PBEsol + a wind-force scattering model gives the jump of one host Ni atom into a neighboring Ni vacancy in NiSi (Pnma) (2.69 Å jump with fractional vector -0.02, -0.5, -0.38) (remark: the same calculation in r2SCAN missed its lab check; its sign is often wrong in transition metals) a wind effective valence times resistivity, K, with the current parallel to the atomic jump (negative sign for a wind force along the electron flow) of -184 micro-ohm cm.